DFT results

With DFT (r2SCAN), we obtain for intermetallic Mg₃Pd [P6₃/mmc, No. 194] a density of 3.86 g/cc, an energy relative to the most stable decomposition products of 26 meV per atom, a cohesive energy per atom of 2.70 eV per atom and a DOS(EF) of 0.45 per eV per atom.